DFT-r2SCAN gives Mg$_{2}$TiZn$_{3}$ in P4/mmm, No. 123 an average Mg Bader charge of 1.54 e, an average Ti Bader charge of 1.03 e and an average Zn Bader charge of -1.37 e. DFT-r2SCAN gives Mg$_{3}$RhBi in Pm, No. 6 an average Mg Bader charge of 1.31 e, an average Rh Bader charge of -2.60 e and an average Bi Bader charge of -1.32 e. DFT-r2SCAN gives Hf$_{5}$Co$_{4}$ in C2/m, No. 12 an average Hf Bader charge of 1.26 e and an average Co Bader charge of -1.57 e. DFT-r2SCAN predicts that YFe$_{2}$Al$_{9}$ in I4$_{1}$/amd, No. 141 has an average Y Bader charge of 1.61 e, an average Fe Bader charge of -3.94 e and an average Al Bader charge of 0.70 e. DFT-r2SCAN gives KPt$_{3}$AlO$_{8}$ in Cm, No. 8 an average K Bader charge of 0.88 e, an average Pt Bader charge of 1.63 e, an average Al Bader charge of 2.58 e and an average O Bader charge of -1.04 e. r2SCAN+rVV10 predicts that Tl4NpS4 in C2/m has an average Tl Bader charge of 0.54 e, an average Np Bader charge of 2.02 e and an average S Bader charge of -1.04 e. r2SCAN+U predicts that Ba4Mn3O10 in Cmce has an average Ba Bader charge of 1.60 e, an average Mn Bader charge of 1.95 e and an average O Bader charge of -1.22 e. r2SCAN+U predicts that CaFeAs$_{2}$O$_{7}$ in P2$_{1}$/c, No. 14 has an average Ca Bader charge of 1.67 e, an average Fe Bader charge of 1.53 e, an average As Bader charge of 2.85 e and an average O Bader charge of -1.27 e. r2SCAN+rVV10 gives C$_{24}$H$_{32}$N$_{10}$O$_{10}$Zn in P-1, No. 2 an average Zn Bader charge of 1.36 e, an average C Bader charge of 0.56 e, an average O Bader charge of -1.27 e, an average N Bader charge of -1.33 e and an average H Bader charge of 0.35 e. DFT-r2SCAN predicts that Sr$_{2}$In$_{7}$Ge in P-4m2, No. 115 has an average Sr Bader charge of 1.43 e, an average In Bader charge of -0.31 e and an average Ge Bader charge of -0.67 e. r2SCAN+rVV10 predicts that DyH$_{2}$Br in R-3m, No. 166 has an average Dy Bader charge of 1.91 e, an average H Bader charge of -0.63 e and an average Br Bader charge of -0.65 e. DFT-r2SCAN predicts that La2Mn3Cu9As7 in P-6 has an average La Bader charge of 1.58 e, an average Mn Bader charge of 0.95 e, an average Cu Bader charge of 0.10 e and an average As Bader charge of -0.99 e. DFT-r2SCAN gives LaYMgAg in F-43m, No. 216 an average La Bader charge of 0.99 e, an average Y Bader charge of 1.27 e, an average Mg Bader charge of -0.49 e and an average Ag Bader charge of -1.77 e. DFT-r2SCAN gives Zr3WN6 in Cmc21 an average Zr Bader charge of 2.41 e, an average W Bader charge of 2.40 e and an average N Bader charge of -1.61 e. DFT-r2SCAN gives Ba2PtAuIn4 in Amm2 an average Ba Bader charge of 1.25 e, an average Pt Bader charge of -1.39 e, an average Au Bader charge of -1.22 e and an average In Bader charge of 0.03 e. DFT-r2SCAN predicts that NiRu3P4 in Pm has an average Ni Bader charge of 0.27 e, an average Ru Bader charge of 0.13 e and an average P Bader charge of -0.17 e. DFT-r2SCAN gives LaCoIrP$_{2}$ in I-4m2, No. 119 an average La Bader charge of 1.52 e, an average Co Bader charge of 0.24 e, an average Ir Bader charge of -0.61 e and an average P Bader charge of -0.58 e. r2SCAN+rVV10 predicts that TlAuCl3 in C2/m has an average Tl Bader charge of 0.78 e, an average Au Bader charge of 0.56 e and an average Cl Bader charge of -0.45 e. DFT-r2SCAN gives Zr$_{2}$Ni$_{3}$PtSi$_{4}$ in P-4m2, No. 115 an average Zr Bader charge of 1.70 e, an average Ni Bader charge of -1.04 e, an average Pt Bader charge of -1.98 e and an average Si Bader charge of 0.42 e. DFT-r2SCAN predicts that Sr$_{2}$Pd$_{4}$GeAs$_{3}$ in P-4m2, No. 115 has an average Sr Bader charge of 1.43 e, an average Pd Bader charge of -0.44 e, an average Ge Bader charge of 0.09 e and an average As Bader charge of -0.39 e. r2SCAN+rVV10 predicts that LiBr$_{3}$ in R-3m, No. 166 has an average Li Bader charge of 0.91 e and an average Br Bader charge of -0.30 e. DFT-r2SCAN predicts that TlFe$_{2}$S$_{2}$ in Cmcm, No. 63 has an average Tl Bader charge of 0.63 e, an average Fe Bader charge of 0.76 e and an average S Bader charge of -1.08 e. r2SCAN+rVV10 predicts that Na$_{3}$Ag$_{2}$Br$_{5}$ in I4/mmm, No. 139 has an average Na Bader charge of 0.87 e, an average Ag Bader charge of 0.52 e and an average Br Bader charge of -0.73 e. DFT-r2SCAN predicts that C14 TaFe$_{2}$ has an average Ta Bader charge of 0.82 e and an average Fe Bader charge of -0.41 e. r2SCAN+rVV10 gives K$_{3}$Cr$_{2}$HfSe$_{6}$ in C2/m, No. 12 an average K Bader charge of 0.78 e, an average Cr Bader charge of 1.23 e, an average Hf Bader charge of 2.13 e and an average Se Bader charge of -1.15 e. DFT-r2SCAN predicts that Ag$_{2}$ZnScF$_{7}$ in Imm2, No. 44 has an average Ag Bader charge of 0.81 e, an average Zn Bader charge of 1.54 e, an average Sc Bader charge of 2.25 e and an average F Bader charge of -0.77 e. DFT-r2SCAN gives Ti$_{2}$Ru$_{3}$Ge in Cmmm, No. 65 an average Ti Bader charge of 1.48 e, an average Ru Bader charge of -1.02 e and an average Ge Bader charge of 0.11 e. r2SCAN+U gives TbFeO$_{3}$ in Pnma, No. 62 an average Tb Bader charge of 2.20 e, an average Fe Bader charge of 1.89 e and an average O Bader charge of -1.36 e. r2SCAN+rVV10 predicts that Y$_{8}$Sn$_{3}$AsTe$_{4}$ in R-3m, No. 166 has an average Y Bader charge of 1.71 e, an average Sn Bader charge of -1.98 e, an average As Bader charge of -1.93 e and an average Te Bader charge of -1.44 e. r2SCAN+U predicts that CuMg30VO32 in Pmmm has an average Cu Bader charge of 0.67 e, an average Mg Bader charge of 1.74 e, an average V Bader charge of 1.87 e and an average O Bader charge of -1.71 e. DFT-r2SCAN predicts that Cr$_{4}$InGeN$_{2}$ in P-6m2, No. 187 has an average Cr Bader charge of 1.10 e, an average In Bader charge of -0.43 e, an average Ge Bader charge of -0.72 e and an average N Bader charge of -1.63 e. r2SCAN+rVV10 predicts that Ta$_{2}$NiS$_{5}$ in Cmcm, No. 63 has an average Ni Bader charge of 0.23 e, an average Ta Bader charge of 2.07 e and an average S Bader charge of -0.87 e.